| crystal | space group | system | method | lowest barrier to long-range interstitial H migration from a machine-learned interatomic potential [eV] |
|---|---|---|---|---|
| cubic Gd$_2$Ti$_2$O$_7$ (gadolinium titanate) | Fd-3m | ion: H, by: interstitial, directions: 1 | a learned potential (on structures that it relaxed and DFT didn't) | 0.48 |
| InVO4 | Cmcm | ion: H, by: interstitial, directions: 1 | a learned potential (on structures that it relaxed and DFT didn't) | 0.24 |
| tetragonal ordered Ta$_{0.8}$Nb$_{0.2}$C | I4/m | ion: H, by: interstitial, directions: 1 | a learned potential (on structures that it relaxed and DFT didn't) | 0.39 |
| orthorhombic TiO$_2$ (titanium(IV) oxide) | Pmmn | ion: H, by: interstitial, directions: 1 | a learned potential (on structures that it relaxed and DFT didn't) | 0.78 |
| tetragonal CaCeV$_2$O$_8$ | I-4m2 | ion: H, by: interstitial, directions: 1 | a learned potential (on structures that it relaxed and DFT didn't) | 0.53 |
| rhombohedral NbIO$_6$ | R-3 | ion: H, by: interstitial, directions: 1 | a learned potential (on structures that it relaxed and DFT didn't) | 0.12 |
| trigonal Ba$_3$Ga$_3$Ti$_2$NbO$_{14}$ | P321 | ion: H, by: interstitial, directions: 1 | a learned potential (on structures that it relaxed and DFT didn't) | 0.58 |